orthorhombic Mg2NiO4 [No. 74] | r²SCAN+SOC | valence spin splitting 0.00 meV | valence spin splitting coefficient α 0.00 eV Å | conduction spin splitting 0.00 meV | conduction spin splitting coefficient α 0.00 eV Å
monoclinic C4H6O4Zn [No. 14] | r²SCAN+SOC | valence spin splitting 0.00 meV | valence spin splitting coefficient α 0.00 eV Å | conduction spin splitting 0.00 meV | conduction spin splitting coefficient α 0.00 eV Å
monoclinic C8H2O4Cl4 [No. 14] | r²SCAN+SOC | valence spin splitting 0.00 meV | valence spin splitting coefficient α 0.00 eV Å | conduction spin splitting 0.00 meV | conduction spin splitting coefficient α 0.00 eV Å
Fr2B12H12 [Fm-3] | r²SCAN+SOC | valence spin splitting 0.00 meV | valence spin splitting coefficient α 0.00 eV Å | conduction spin splitting 0.00 meV | conduction spin splitting coefficient α 0.00 eV Å
monoclinic SrNi(CN)4·5H2O [No. 12] | r²SCAN+SOC | valence spin splitting 0.00 meV | valence spin splitting coefficient α 0.00 eV Å | conduction spin splitting 0.00 meV | conduction spin splitting coefficient α 0.00 eV Å
cubic FrZnF3 [No. 221] | r²SCAN+SOC | valence spin splitting 0.00 meV | valence spin splitting coefficient α 0.00 eV Å | conduction spin splitting 0.00 meV | conduction spin splitting coefficient α 0.00 eV Å
triclinic YPSe2S2 [No. 2] | r²SCAN+SOC | valence spin splitting 0.00 meV | valence spin splitting coefficient α 0.00 eV Å | conduction spin splitting 0.00 meV | conduction spin splitting coefficient α 0.00 eV Å
monoclinic TaOCl2 (tantalum oxide dichloride) [No. 12] | r²SCAN+SOC | valence spin splitting 0.00 meV | valence spin splitting coefficient α 0.00 eV Å | conduction spin splitting 0.00 meV | conduction spin splitting coefficient α 0.00 eV Å